TASK run on ScSe2, film, in (001) orientation,, thickness ≈ 10 Å, S substituted for the outermost Se finished: CBM depth below vacuum = 3.93 eV
r2SCAN+D3(BJ)+SOC run on Fr2PdBr6 in Fm-3m, (111) surface, 18.6 Å film finished: CBM depth below vacuum = 5.09 eV
DFT (PBEsol) run on (100) matlockite-type BaFI surface in P4/nmm, film 6.9 angstroms in thickness finished: CBM depth below vacuum = 1.57 eV
TASK run on (010) BaCs2I4 surface in C2/m, film 10.1 angstroms in thickness finished: CBM depth below vacuum = 0.38 eV
r2SCAN meta-GGA run on monoclinic AlNbO4 in C2/m, (110) surface, 10.7 Å film finished: CBM depth below vacuum = 3.54 eV
DFT (PBEsol) run on (11-20) HgBeS2 surface in R3m, film 9.3 angstroms in thickness finished: CBM depth below vacuum = 4.27 eV
r2SCAN meta-GGA run on LuBiO4 in C2/c, (010) surface, 5.5 Å film finished: CBM depth below vacuum = 5.81 eV
PBEsol+D3(BJ) run on (100) AlZn2NO2 surface in Cmc2_1, film 9.5 angstroms in thickness finished: CBM depth below vacuum = 3.68 eV
HSEsol run on (100) SrRbSb surface in P4/nmm, film 14.0 angstroms in thickness finished: CBM depth below vacuum = 2.29 eV
rVV10 run on Pt2SSe2Te in P21, sheet, 3 layers (remark: doubtful) finished: CBM depth below vacuum = 5.17 eV
r2SCAN meta-GGA run on (110) Ni3Fr2S4 surface in Fmmm, film 5.1 angstroms in thickness finished: CBM depth below vacuum = 2.72 eV
DFT (PBEsol) run on (100) Ag5F3Br2 surface in C2/m, film 5.1 angstroms in thickness finished: CBM depth below vacuum = 5.04 eV
HSE06 hybrid DFT run on (11-20) PbFrCO3F surface in P-6m2, film 8.1 angstroms in thickness finished: CBM depth below vacuum = 1.59 eV
HISS run on (100) BiPbO2F surface in P2_1/m, film 12.3 angstroms in thickness finished: CBM depth below vacuum = 2.10 eV
DFT (PBEsol) run on (001) MgSi2O5 surface in Cmcm, film 4.8 angstroms in thickness finished: CBM depth below vacuum = 4.41 eV
r2SCAN+D3(BJ) run on (100) Na2FrAsS4 surface in I-42m, film 3.6 angstroms in thickness finished: CBM depth below vacuum = 3.05 eV